DFT results

Zn$_3$SeS$_2$ (Imm2), (100) slab
functional: DFT (r2SCAN)
ionization potential (IP): 6.19 eV